DFT results

At the DFT (r2SCAN) level, Ti6FeGa2 (space group P-62m) shows an unscreened intraband plasma energy of 3.12 eV, a minimum unscreened plasma energy over polarizations of 2.06 eV, a ħω of the lowest plasmon of 17.08 eV, a solar absorptivity of the opaque material of 45 %, a visible light transmittance of a 10 nm film of 22 % and a width of the hyperbolic region of 0.00 eV.
At the DFT (r2SCAN) level, Co5Ir3 (space group C2/c) shows a mean Bader charge on cobalt atoms of 0.31 e and a mean Bader charge on iridium atoms of -0.52 e.
At the r2SCAN+rVV10 level, trigonal Y3Sb2Se (space group P-3m1, trigonal) shows a nearest-neighbour Y–Se distance of 2.97 Å and a nearest-neighbour Y–Sb distance of 3.03 Å.
According to r2SCAN shifted to the HSE06 gap, tetragonal BaPdCm2O5 (space group P4/mbm, tetragonal) has a threshold energy for direct absorption of 1 per micrometer of 3.98 eV, a calculated onset energy in excess of the band gap Eg of 0.31 eV, a threshold energy for direct absorption of 10 per micrometer of 4.08 eV, a direct-transition absorption coefficient α(589 nm) of 0.00 per μm and an ideal solar cell efficiency η (thickness L = 0.5 μm, direct absorption) of 0.1 %.